Calculated properties

Formula	Space group	Method	Result
monoclinic PdRhSe₄	P2/m	r2SCAN+rVV10	Bader partial charge averaged over Pd sites 0.27 e; Bader partial charge averaged over Rh sites 0.31 e; Bader partial charge averaged over Se sites -0.15 e
K2SnTeSe2	P-1	r2SCAN+rVV10	Bader partial charge averaged over K sites 0.82 e; Bader partial charge averaged over Sn sites 1.04 e; Bader partial charge averaged over Te sites -0.66 e; Bader partial charge averaged over Se sites -1.01 e
tetragonal SrMg₂AuSi	I4mm	r²SCAN	Bader partial charge averaged over Sr sites 1.39 e; Bader partial charge averaged over Mg sites 1.48 e; Bader partial charge averaged over Au sites -2.28 e; Bader partial charge averaged over Si sites -2.07 e
tetragonal SrMg₈Ga₄	I4/mmm	r²SCAN	Bader partial charge averaged over Sr sites 1.22 e; Bader partial charge averaged over Ga sites -2.43 e
hexagonal MgPd₆In	P6̄m2	r²SCAN	Bader partial charge averaged over Mg sites 1.61 e; Bader partial charge averaged over Pd sites -0.41 e; Bader partial charge averaged over In sites 0.85 e
orthorhombic Fe₃Ni₃Al₂	Pmmm	r²SCAN	Bader partial charge averaged over Fe sites -0.06 e; Bader partial charge averaged over Ni sites -1.12 e; Bader partial charge averaged over Al sites 1.78 e
Y4AgSe3	Cmmm	r²SCAN	Bader partial charge averaged over Ag sites -1.97 e; Bader partial charge averaged over Y sites 1.70 e; Bader partial charge averaged over Se sites -1.62 e
orthorhombic Rh₅Sn₃	Pbam	r²SCAN	Bader partial charge averaged over Rh sites -0.49 e; Bader partial charge averaged over Sn sites 0.81 e
monoclinic MnNbS₄	C2/m	r2SCAN+rVV10	Bader partial charge averaged over Mn sites 1.32 e; Bader partial charge averaged over Nb sites 1.98 e; Bader partial charge averaged over S sites -0.83 e
Zr7Sn	Fm-3m	r²SCAN	Bader partial charge averaged over Zr sites 0.23 e; Bader partial charge averaged over Sn sites -1.59 e
orthorhombic CuCoF₄	Cmmm	r2SCAN+U	Bader partial charge averaged over Cu sites 1.44 e; Bader partial charge averaged over Co sites 1.57 e; Bader partial charge averaged over F sites -0.75 e
cubic Yb₄Al₆PoO₁₂	I4̄3m	r²SCAN	Bader partial charge averaged over Yb sites 1.61 e; Bader partial charge averaged over Al sites 2.57 e; Bader partial charge averaged over Po sites -1.42 e; Bader partial charge averaged over O sites -1.70 e
C6H2N6O2	P21/c	r2SCAN+rVV10	Bader partial charge averaged over C sites 0.72 e; Bader partial charge averaged over H sites 0.54 e; Bader partial charge averaged over O sites -1.16 e; Bader partial charge averaged over N sites -0.52 e
Fe5O7	Cm	r2SCAN+U	Bader partial charge averaged over Fe sites 1.81 e; Bader partial charge averaged over O sites -1.29 e
CuI3	P-1	r2SCAN+rVV10	Bader partial charge averaged over Cu sites 0.53 e; Bader partial charge averaged over I sites -0.18 e
Zr3PdAl3Ge2	P-62m	r²SCAN	Bader partial charge averaged over Zr sites 1.37 e; Bader partial charge averaged over Pd sites -3.20 e; Bader partial charge averaged over Al sites 1.23 e; Bader partial charge averaged over Ge sites -2.30 e
orthorhombic LaWO₄Cl	Pnma	r²SCAN	Bader partial charge averaged over La sites 2.28 e; Bader partial charge averaged over W sites 3.05 e; Bader partial charge averaged over O sites -1.14 e; Bader partial charge averaged over Cl sites -0.76 e
MoGaAl4	Cmc21	r²SCAN	Bader partial charge averaged over Mo sites -1.46 e; Bader partial charge averaged over Ga sites -0.81 e; Bader partial charge averaged over Al sites 0.57 e
trigonal Nb₂TeSe₃	P3m1	r2SCAN+rVV10	Bader partial charge averaged over Nb sites 1.45 e; Bader partial charge averaged over Te sites -0.53 e; Bader partial charge averaged over Se sites -0.79 e
monoclinic Pd₄InBi	C2/m	r²SCAN	Bader partial charge averaged over Pd sites -0.32 e; Bader partial charge averaged over In sites 0.77 e; Bader partial charge averaged over Bi sites 0.50 e
Sc4Ir2ZnGa	R-3m	r²SCAN	Bader partial charge averaged over Sc sites 1.56 e; Bader partial charge averaged over Ir sites -2.36 e; Bader partial charge averaged over Zn sites -0.67 e; Bader partial charge averaged over Ga sites -0.87 e
tetragonal NdMn₂Ge₂	I4/mmm	r²SCAN	Bader partial charge averaged over Nd sites 1.53 e; Bader partial charge averaged over Mn sites 0.43 e; Bader partial charge averaged over Ge sites -1.19 e
orthorhombic Ba₂BiTe	Cmcm	r2SCAN+rVV10	Bader partial charge averaged over Ba sites 1.33 e; Bader partial charge averaged over Bi sites -1.22 e; Bader partial charge averaged over Te sites -1.43 e
Gd3BiRh4O14	R-3m	r²SCAN	Bader partial charge averaged over Gd sites 2.18 e; Bader partial charge averaged over Bi sites 2.09 e; Bader partial charge averaged over Rh sites 1.63 e; Bader partial charge averaged over O sites -1.08 e
orthorhombic BaCaPtSi₃	Fmmm	r²SCAN	Bader partial charge averaged over Ba sites 1.23 e; Bader partial charge averaged over Ca sites 1.47 e; Bader partial charge averaged over Pt sites -1.86 e; Bader partial charge averaged over Si sites -0.28 e
orthorhombic Sc₅Ni₂	Ibam	r²SCAN	Bader partial charge averaged over Sc sites 1.22 e; Bader partial charge averaged over Ni sites -3.06 e
monoclinic Pd₂VTe₆	C2/m	r2SCAN+rVV10	Bader partial charge averaged over Pd sites -0.16 e; Bader partial charge averaged over V sites 1.14 e; Bader partial charge averaged over Te sites -0.14 e
tetragonal Cu₆FeTiSe₈	P4̄2m	r²SCAN	Bader partial charge averaged over Cu sites 0.42 e; Bader partial charge averaged over Fe sites 0.87 e; Bader partial charge averaged over Ti sites 1.58 e; Bader partial charge averaged over Se sites -0.62 e
orthorhombic Mg₁₄SiBi	Amm2	r²SCAN	Bader partial charge averaged over Si sites -2.23 e; Bader partial charge averaged over Bi sites -2.12 e
monoclinic La₂PdGe₂	C2/m	r²SCAN	Bader partial charge averaged over La sites 1.50 e; Bader partial charge averaged over Pd sites -0.94 e; Bader partial charge averaged over Ge sites -1.03 e
C2H2BNF4	P21	r2SCAN+rVV10	Bader partial charge averaged over C sites 0.92 e; Bader partial charge averaged over H sites 0.17 e; Bader partial charge averaged over B sites 2.50 e; Bader partial charge averaged over N sites -1.47 e; Bader partial charge averaged over F sites -0.80 e
triclinic PdCrF₆	P1̄	r2SCAN+U	Bader partial charge averaged over Pd sites 1.66 e; Bader partial charge averaged over Cr sites 2.11 e; Bader partial charge averaged over F sites -0.63 e